When (Be, Te) co-doped GaAs–25% AlAs (10^18.6 cm⁻³ Be, 10^17.4 cm⁻³ Te) annealed at 400 °C after growth at 400 °C in 10^−1 bar of hydrogen at anion share 1 is calculated with r2SCAN, the log10 of the hole concentration in cm⁻³ is 18.57 and the supersaturation Δμ is 0.00589 eV.
We ran HSE06 on Cs2Ge2O3 (Pnma) and found that its calculated band gap E_g is 3.7 eV.
When YFeCoSi2 (I-4m2) is calculated with r²SCAN, the maximum local magnetic moment is 0.80 μB, the magnetization is 0.04 T and the magnitude of the spin polarization at the Fermi level is 11 %.
We ran PBE on the Ta Σ5(210) CSL boundary with two atoms of boron and found that its grain boundary formation energy is -1.18 J/m^2, its mean solute segregation energy is -2.05 eV per solute and its embrittling energy is -1.10 eV per solute.